First-principles data

silicon-I, Ga-vacancy complex, charge -1, spin 1, about C3v symmetry, nucleus: Si with 3 Si at 2.37 Å, with the most spin, mean of 3 alike by r2SCAN on HSE06 geometries → spin density integrated over the atom's Voronoi cell 0.380 electrons